Simulation summary

aqueous cleavage of the Si-N bond of Si(NH2)2-NH in the ring Si(NH2)2NH(SiH2NH)2 (a cluster model of silicon nitride) by water, model with 3 extra explicit waters, reacting associatively in pure water / ωB97M-V/SMD//B3LYP-D4 (remark: this method missed its lab check; ωB97M-V's Si-N barriers are far below those from measured etch rates) / gas-phase ΔE$_{el}$ part of the activation Gibbs energy at 25 °C: 33.8 kJ mol⁻¹ / continuum solvation contribution to the Gibbs energy of activation at 25 °C: -7.6 kJ mol⁻¹ / vibrational zero-point term in the activation Gibbs energy at T = 25 °C: 6.5 kJ mol⁻¹ / ΔH‡_thermal (25 °C, excl. ZPE): -1.8 kJ mol⁻¹ / −TΔS‡ at 25 °C: 48.1 kJ mol⁻¹
α-quartz SiO$_2$ (P3$_2$21), B-Sn pair ($\mathrm{B_{Si}}$–$\mathrm{Sn_{Si}}$), charge 0, spin 1/2, about C1 symmetry, nucleus: O with 1 B at 1.49 Å and 1 Si at 1.65 Å, 2.1 Å from the atom with the most spin / HSE06 / ¹⁷O principal hyperfine coupling constant (smallest in magnitude): 32.4 MHz / ¹⁷O principal hyperfine coupling constant (middle by magnitude): 32.8 MHz / ¹⁷O principal hyperfine coupling constant (largest in magnitude): -185 MHz / core spin-polarisation contribution to A$_{iso}$(¹⁷O): 60.9 MHz